{"compound": "ordered Sn₀.₅Ge₀.₅O₂ (100)", "space_group": "I-4m2", "system": "3.9 Å film", "method": "r2SCAN", "electron affinity (EA) [eV]": 5.13}
{"compound": "Cd2SeS", "space_group": "Pmn21", "system": "(100) surface, 4.3 Å film", "method": "AM05", "electron affinity (EA) [eV]": 3.48}
{"compound": "ordered Mg₂Si₀.₅Ge₀.₅ (11-20)", "space_group": "R-3m", "system": "9.0 Å film", "method": "PBE", "electron affinity (EA) [eV]": 3.40}
{"compound": "HfZrS4", "system": "sheet", "method": "r2SCAN", "electron affinity (EA) [eV]": 5.23}
{"compound": "TlInSe₂ (101)", "space_group": "I4/mcm", "system": "7.6 Å film", "method": "PBEsol", "electron affinity (EA) [eV]": 3.66}
{"compound": "Hf3Se5Te", "space_group": "Cm", "system": "sheet, 1 layer", "method": "PBE+D3(BJ)", "electron affinity (EA) [eV]": 4.91}
{"compound": "theta-Al₂O₃ (100)", "system": "11.5 Å film", "method": "HSE06@PBE", "electron affinity (EA) [eV]": 2.15, "experiment": "Al2O3 (amorphous): electron affinity = 3 eV"}
{"compound": "ordered GaSe₀.₅S₀.₅", "space_group": "P6₃mc", "system": "sheet, 3 layers", "method": "PBE+D3(BJ)", "remark": "doubtful", "electron affinity (EA) [eV]": 3.73}